DFT results

| Compound | Symmetry | System | Method | Remark | Result |
|---|---|---|---|---|---|
| polar orthorhombic (Pca21) ZrO2 with Y on 6.25% of the cation sites and Ta on 6.25% of the cation sites | - | (001) film with εxx = εyy = +2% in the film plane, one Zr28Y2Ta2O64 SQS supercell, homogeneous reversal via space group Pbcm, O atoms traversing the cation planes | LDA | not checked against measurements | ferroelectric switching barrier 127.4 meV per formula unit; energy of the switched state relative to the initial state, with the dopant sites unchanged -0.5 meV per formula unit; Ps along c (ΔP/2) 67.9 μC/cm2 |
| (111) surface of silicon with one H atop every top-layer Si atom | - | etch step (*Si)3SiH + HF(g) → (*Si)3SiF + H2(g) (HF replacing H), surface area of 1.15 nm² per cell | RPBE//r2SCAN+rVV10 | r2SCAN+rVV10 missed its lab check on barriers | E(TS) − E(adsorbed state) 1.44 eV; ETS relative to the separated reactants 1.46 eV; activation energy of the reverse reaction, measured from the adsorbed products 2.31 eV |
| a-HfO2 slab with 6.7 surface OH per nm² | - | reaction [C5H7O2]* + Ru(EtCp)2 → EtCp* + [C5H7O2]Ru(EtCp)* (Ru(EtCp)2 = bis(ethylcyclopentadienyl)ruthenium) at a full inhibitor layer of acetylacetone (enol) (bound by Hacac + OH* → C5H7O2* + H2O; 3.3 per nm²), less one molecule per cell,, 1.19 nm² supercell, gas pressure 10 Pa | transition-state theory on r2SCAN+rVV10 | not checked against measurements; crowded by its periodic images; from a constrained structure, not a true saddle; one patch of a glass that a learned potential made; the final products' energy is unknown; with estimated vibrations | common logarithm of the net per-site reaction rate in s⁻¹ at 150 °C, competition from other reactions ignored -52.5; common logarithm of the net per-site reaction rate in s⁻¹ at 250 °C, competition from other reactions ignored -42.8; common logarithm of the net per-site reaction rate in s⁻¹ at 350 °C, competition from other reactions ignored -36.3 |
| alpha-alumina | - | C_Al–H_i pair, charge -1, spin 1/2, about C1 symmetry, nucleus: Al with 6 O at 1.84 to 2.13 Å, 3.08 Å from the atom with the most spin | PBEsol on HSE06 geometries | this charge is never the stable one; the isotropic part lacks core polarization | ²⁷Al isotropic hyperfine coupling constant 15.5 MHz; axial hyperfine coupling constant b of ²⁷Al with A∥ = a + 2b 1.59 MHz |
| bare W(110) | - | tetrakis(dimethylamido)hafnium adsorbed on a full inhibitor layer of 2,2,6,6-tetramethyl-3,5-heptanedione (enol) (bound by Hthd → C11H19O2* + ½ H2; 1.3 per nm²), less one molecule per cell,, 1.48 nm² cell | transition-state theory on rev-vdW-DF2//r2SCAN+rVV10 | not checked against measurements; with estimated vibrations | Arrhenius activation energy of molecular desorption at 250 °C 2.80 eV; log10 of the rate constant for non-dissociative desorption in s⁻¹ at 150 °C -9.7; log10 of the rate constant for non-dissociative desorption in s⁻¹ at 250 °C -3.3; log10 of the rate constant for non-dissociative desorption in s⁻¹ at 350 °C 1.0 |
| fluorinated wurtzite ZnO(10-10) with 11.9 F/nm² | - | reaction Zn(NH3)* + 2 F* → Zn vacancy + ZnF2(NH3)(g) at a top Zn atom (originally bonded to 4 F and 1 O), surface area of 1.34 nm² per cell | HSE06-D3(BJ)//r2SCAN+rVV10 | not checked against measurements; the surface is metastable, as it has a lower form | E_des of the etch product 2.69 eV |
| Si–Si bond breaking by HCl attack on SiH(SiH3)2-SiH3 in water (cluster model for Si) | - | direct mechanism with no adduct intermediate, 3 additional explicit waters, preformed etchant complex at 1 mol/L | PBE0-D3(BJ)/SMD//B3LYP-D4 | this method missed its lab check; the change with temperature is unreliable | log10 of the Eyring rate constant per bond (s⁻¹) at 80 °C and 1 M preassociated etchant -9.3 |
| alpha-AlF3(11-20) | - | ligand transfer F* + TiCl4 → Cl* + TiFCl3, which hands Cl to a top Al atom (originally bonded to 5 F), surface area of 1.39 nm² per cell | transition-state theory on RPBE//r2SCAN+rVV10 | r2SCAN+rVV10 missed its lab check on barriers; a higher saddle may lie on the way; a ligand has nearly transferred in the adsorbed state; a lower path may exist; the products lie above the transition state | lg(k/s⁻¹) at 150 °C, reactant already adsorbed 2.8; lg(k/s⁻¹) at 250 °C, reactant already adsorbed 4.5; lg(k/s⁻¹) at 350 °C, reactant already adsorbed 5.6 |
| α-cristobalite SiO2(101) with 4.9 single silanols per nm² | - | band of the antisymmetric Mo-Cl stretch of Cl bonded to Mo (one mode per cell) at the reacting site after the step O-MoCl4* + H2O → O-MoCl3(OH)* + HCl (earlier: MoCl5 binds at O-H and loses Cl as HCl), 1.6 nm² cell | r2SCAN+rVV10 | such values missed their lab check in r2SCAN+rVV10; the product may have lower forms; less sure, as it couples to atoms that were held | harmonic wavenumber 385 cm^-1; harmonic frequency with H replaced by D 391 cm^-1 |
| α-gallium nitride | - | Mn_Ga defect, net spin moment: 3 μB for charge +1, 4 μB for charge 0 | DD-r2SCAN | such values missed their lab check | vertical photoluminescence energy for electron capture at charge +1 1.95 eV; Franck-Condon photoionization energy for electron release from charge 0 3.23 eV; vertical luminescence energy for valence-band hole capture, initial defect charge 0 0.46 eV; E_abs for hole photoemission to the valence band from q = +1 (vertical) 1.74 eV |
| orthorhombic nickel monosilicide | Pnma | V_Si–He complex, He with 6 Ni and 4 Si neighbors | r2SCAN+rVV10 on rescaled r2SCAN geometries | not checked against measurements | binding energy of interstitial helium to the vacancy excluding ZPE (positive for attraction) 2.52 eV; He–vacancy binding energy (relative to interstitial He, positive for attraction, with r2SCAN ZPE correction) 2.58 eV |
| the reaction NH3* + O* → NH2* + OH* on Ir(111) | - | - | RPBE//rev-vdW-DF2 | not checked against measurements | reaction energy relative to isolated adsorbed species, without coadsorbate interactions 0.64 eV |
| gaseous AsOI | - | name: iodooxoarsenic | r2SCAN-D4//ωB97X-D3(BJ) | not checked against measurements; probably a little low, as the bonds to iodine come out too short | E(neutral) − E(anion) with both at the neutral equilibrium geometry 1.69 eV; vertical photodetachment energy of the anion 2.10 eV |
| hydrogenated amorphous silicon nitride (SiN:H) with 20% H (modelled as Si44N62H26) | - | reaction Si-H + H2O → Si-OH + H2 of one molecule with one Si-H bond, at one 1.48 Å bond picked for a low transition state, with the attacked Si bonded to 1 H and 3 N, and the leaving H to 1 Si | r2SCAN on r2SCAN+rVV10 geometries | barely checked against measurements; the glass is a bond-switching model; other bonds change too; probably about 0.2 eV too low, to judge by coupled cluster on molecules | barrier height ΔE‡ relative to the infinitely separated molecule and glass 1.09 eV; E_act with respect to the molecule's most favorable state next to the bond 1.71 eV |
| an O vacancy with added 2 H near the interface of amorphous HfO2 on amorphous InGa3Zn2O8 | - | 1.4 Å into the amorphous InGa3Zn2O8 from interface 1 | HSE06 | one site in one model; includes a wider rearrangement of the stack; not checked against measurements | energy required to remove 2 H as free atoms, with the charge staying at +1 4.39 eV |
| In-Ga-Zn oxide (amorphous, 1:3:2 metal atomic ratio) | - | O atom (bonded to 1 In, 1 Ga and 2 Zn; to 2 Ga and 1 Zn without the defect; 3.82 Å from the defect) at interstitial H (charge -1; as a hydroxyl; nearest metals Ga at 2.4 Å, In at 2.7 Å, In at 2.8 Å, Ga at 3.1 Å and Zn at 3.4 Å) | HSE06 on r2SCAN geometries | such values missed their lab check; a learned potential made the glass; metals trap two of the electrons, and in HSE06 such forms are almost never as stable as charge +1 | C_Q (e²qQ/h) of ¹⁷O 2.04 MHz |
| amorphous Ga-Zn oxide (Ga:Zn = 1:5) | - | O atom (bonded to 1 Ga and 3 Zn; 3.22 Å from the defect) at an O vacancy (charge 0; the missing O was bonded to 4 Zn; nearest metals Zn at 1.5 Å, Zn at 1.7 Å, Zn at 2.0 Å, Zn at 2.1 Å and Zn at 2.8 Å) | r2SCAN | not checked against measurements; a learned potential made the glass; with the core hole its sign may differ | initial-state contribution to the O 1s binding energy shift from the average over O atoms in the defect-free film 0.50 eV; O 1s binding energy shift in the initial-state approximation, relative to the same atom without the defect 0.11 eV |
| amorphous In-Ga mixed oxide with a molar In-to-Ga ratio of 2:1 | - | O atom (bonded to 1 In and 2 Ga; 3.81 Å from the defect) at interstitial H (charge -1; as H on metal; nearest metals Ga at 1.5 Å, Ga at 2.6 Å, Ga at 2.9 Å, In at 2.9 Å and In at 3.3 Å) | HSE06 on r2SCAN geometries | such values missed their lab check; a learned potential made the glass; usually not the lowest form at this charge; includes a lasting rearrangement of the glass | C_Q (e²qQ/h) of ¹⁷O 5.87 MHz |
| a 3-atom Ti cluster on Mo(110) | - | lowest flat-lying form | r2SCAN+rVV10 | - | shortest intracluster Ti–Ti distance 2.81 Å; shortest adsorbate–Mo(surface) distance 2.53 Å; qB(cluster) 1.97 e; net Hirshfeld spin moment of the cluster 2.3 μ_B; E_adh (vs. isolated cluster at its as-adsorbed geometry, positive if bound) 12.09 eV |
| isolated system of one neutral arsenic atom and one neutral indium atom | - | collision: head-on, energy: CM frame, electronic state: lowest found | scalar-relativistic ωB97M-V | not checked against measurements | distance of closest approach at 1 eV 1.982 Å; distance of closest approach at 3 eV 1.849 Å; distance of closest approach at 10 eV 1.632 Å; distance of closest approach at 30 eV 1.393 Å; distance of closest approach at 100 eV 1.124 Å; distance of closest approach at 300 eV 0.895 Å |
| β-Si3N4(0001) surface with 6.0 NH2/nm² and 6.0 NH/nm² | - | reaction N-AlMeCl* + NH3 → N-AlCl(NH2)* + CH4 (co-reactant's ligand exchange; following N-H* + AlMe2Cl → N-AlMeCl* + CH4; the grafted Al is bonded to one N and two NH2 of the surface), A = 1.50 nm² per surface cell | transition-state theory on r2SCAN+rVV10 | this method missed its lab check on barriers | common logarithm of the rate constant in s⁻¹ for the adsorbed reactant to cross the barrier at 300 °C 1.2; common logarithm of the rate constant in s⁻¹ for the adsorbed reactant to cross the barrier at 400 °C 2.9 |
| one N atom replacing one O atom in a-InGaZnO4 at a reduced density of 5.53 g/cm³ | - | at an O site originally bonded to Ga at 1.88 Å, Zn at 1.99 Å, Ga at 2.02 Å, In at 2.31 Å, Fermi level at the conduction band minimum, against ½N2 and ½O2 | HSE06 | a learned potential made the glass; not checked against measurements, and a related check on crystals missed; a single hole may be bound too weakly; one site in one model | energy required to form the defect in charge state 0 4.87 eV |
| gas-phase dissociation GaF3(CO)⁺ (in loosely held pieces) → GaF2(CO)⁺ + F | - | - | ωB97M-V//ωB97X-D3(BJ) | not checked against measurements; DFT may falsely share the charge between the ion's pieces | dissociation energy at 0 K 1.11 eV |
| isolated system of one neutral krypton atom and one neutral xenon atom | - | lowest state identified, spin-unrestricted SCF | scalar-relativistic Hartree-Fock | unlike r2SCAN's | Nα − Nβ at R = 0.5 Å 6 |
| Ru(0001) under 3% of biaxial compression | - | - | PBEsol | - | vacuum work function 5.3 eV |
| amorphous In-Zn mixed oxide with a molar In-to-Zn ratio of 1:5 | - | O atom (bonded to 4 Zn; 3.59 Å from the defect) at an O vacancy holding two H (charge +2; as one H on metal and a hydroxyl; the missing O was bonded to 1 In and 3 Zn; nearest metals Zn at 1.9 Å, Zn at 2.2 Å, In at 2.3 Å, Zn at 2.8 Å and Zn at 3.1 Å) | HSE06 on r2SCAN geometries | such values missed their lab check; a learned potential made the glass | C_Q (e²qQ/h) of ¹⁷O -2.44 MHz |
| short-circuited metal-insulator-metal stack (metal: W(110), insulator: wurtzite AlN(0001)) | - | MFM stack with abrupt interfaces, single-domain FE of 6 cation layers, BCC tungsten strained to the FE lattice | LDA on r2SCAN+rVV10 geometries | the same calculation in HSE06 missed its lab check; the film is so thin that its interfaces distort its middle | Schottky barrier for electrons ΦBn (P away from the contact) 1.75 eV; Φn (P pointing toward the interface) 2.57 eV; hole barrier height for polarization directed away from the interface 2.60 eV; hole Schottky barrier height with polarization pointing toward the interface 1.78 eV |
| cubic rhodium | Fm-3m | unsupported (100) film with a thickness of 1.14 nm, made, 6 atomic layers thick, top surface covered by an ordered oxygen overlayer at 6.9 atoms nm⁻², T = 300 K, current ∥ [001] | r2SCAN | not checked against measurements | width-normalized ballistic conductance at ΔEF = -0.2 eV 21.5 G₀/nm; width-normalized ballistic conductance at ΔEF = -0.1 eV 21.8 G₀/nm; width-normalized ballistic conductance at ΔEF = +0.1 eV 20.9 G₀/nm; width-normalized ballistic conductance at ΔEF = +0.2 eV 21.8 G₀/nm |
| Ru substituting for Al at the Σ3 (111)[1-10] symmetric tilt grain boundary in CsCl-type IrAl | - | one solute atom per 0.62 nm² | r2SCAN | not checked against measurements; the fracture surfaces are metastable | Δ(2γ_int) per solute atom in the Rice-Wang model, solute in the as-cleaved position (negative = embrittling) 0.67 eV; W_sep(segregated) − W_sep(clean), as-cleaved solute position 0.17 J m⁻²; FS segregation energy of the solute from a substitutional site in bulk IrAl, solute remaining at the site exposed by cleavage (negative = bound) -0.85 eV |
| In-adatom-stabilized clean InN(0001)-(2×2) surface | - | reaction H2(g) → H* + H* (dissociative adsorption; H goes to the In adatom and H to the In rest atom) at an adatom and the nearest rest atom (bare In and bare In), A = 1.30 nm² per surface cell | HSE06-D3(BJ)//r2SCAN+rVV10 | r2SCAN+rVV10 missed its lab check on barriers; the path was followed in a higher electronic state | barrier height referenced to the adsorbed state 0.65 eV; TS energy vs. separated reactants 0.48 eV; reverse barrier 1.25 eV; overall activation energy, largest rise from any state to a later one 0.65 eV |
| Al(111) with 0.9 Cl per nm² on its terrace | - | etch step *AlCl + *Cl → AlCl2(g) (the Al is an adatom, and takes Cl from the terrace), 1.10 nm² cell | transition-state theory on RPBE//r2SCAN+rVV10 | not checked against measurements; the products lie above the transition state; the saddle may be that of another motion | log10 of the rate constant of the barrier-crossing step at 25 °C, with k in s⁻¹ 11.3; log10 of the rate constant of the barrier-crossing step at 250 °C, with k in s⁻¹ 11.8; log10 of the rate constant of the barrier-crossing step at 600 °C, with k in s⁻¹ 12.0 |
| gaseous CoBr | - | name: cobalt monobromide | ωB97M-V//ωB97X-D3(BJ) | - | GS spin multiplicity 3 |